We ran PBEsol on HSE06 geometries on interstitial Ir in monoclinic HfO2 (P21/c) (charge 0, spin 1/2, about C1 symmetry, nucleus: Ir with 4 O at 2.07 to 2.47 Å and 4 Hf at 2.51 to 2.83 Å, part of the defect and with the most spin) (remark: transition-metal guests' couplings missed their lab check; this charge is never the stable one; the orbital term is left out, and may be large; the isotropic part lacks core polarization) and found that its axial ¹⁹³Ir hyperfine coupling b (A∥ = a + 2b) is -13.7 MHz.

When Ir on Al's site in wurtzite AlN (P63mc) (charge -2, spin 1, about C3v symmetry, nucleus: Ir with 4 N at 2.03 to 2.25 Å, part of the defect and with the most spin) is calculated with r2SCAN on HSE06 geometries (remark: transition-metal guests' couplings missed their lab check; the orbital term is left out, and may be large; the isotropic part lacks core polarization; in a test radical the isotropic part was over 25% off the all-electron value), the axial ¹⁹³Ir hyperfine coupling b (A∥ = a + 2b) is -5.09 MHz.

We ran r2SCAN on HSE06 geometries on iridium in an interstitial position in low quartz (SiO2) (charge +2, spin 1/2, about C1 symmetry, nucleus: Ir with 5 O at 2.01 to 2.47 Å, part of the defect and with the most spin) (remark: transition-metal guests' couplings missed their lab check; the orbital term is left out, and may be large; the isotropic part lacks core polarization; in a test radical the isotropic part was over 25% off the all-electron value) and found that its axial ¹⁹³Ir hyperfine coupling b (A∥ = a + 2b) is 13.6 MHz.

We ran HSE on an iridium substitutional on indium in bixbyite In2O3 (charge +3, spin 3/2, on the In site with 6 O at a mean 2.18 Å, about S6 symmetry, nucleus: Ir with 6 O at 1.93 Å, part of the defect and with the most spin) (remark: transition-metal guests' couplings missed their lab check; the orbital term is left out, and may be large; the isotropic part lacks core polarization; in a test radical the isotropic part was over 25% off the all-electron value) and found that its axial ¹⁹³Ir hyperfine coupling b (A∥ = a + 2b) is 0.25 MHz.